Simulation summary

| Formula | System | Functional | Remark | Shortest adsorbate–surface N–Ti distance [angstrom] | Shortest adsorbate–surface N–O distance [angstrom] |
|---|---|---|---|---|---|
| atomic N adsorbed on bare anatase TiO2(001) | θ = 0.78 nm⁻² | r2SCAN+rVV10 | the real surface's reconstruction is left out; the surface is metastable, as it has a lower form; a bond of the surface opens | 1.87 | 1.26 |